HSE06 hybrid DFT gives rhombohedral BiFeO3 in R3c a calculated E$_g$^dir of 3.57 eV, a calculated density of 8.27 g/cm³ and a signed distance to the hull of all other phases (positive above) of 25 meV/atom. Experimentally, it has a density of 8.39 g/cm³ (polycrystal, X-ray).
HSE06 hybrid DFT predicts that Cu2Ga2TeS3 in C2 has a calculated E$_g$^dir of 1.77 eV.